{"formula": "isolated slab of 12 cation layers cleaved from bulk α-Al2O3 (corundum, R-3c) along the (10-10) plane", "case": "hkl in the 4.8 × 4.8 × 13.0 Å cell setting, 6 H2O/62 Å² adsorbed on each face", "xc": "LDA on r²SCAN+rVV10 geometries", "remark": "not checked against measurements", "energy above the bulk α polymorph (corundum, R-3c) plus free H2O at 0 K [meV per cation]": -131.2}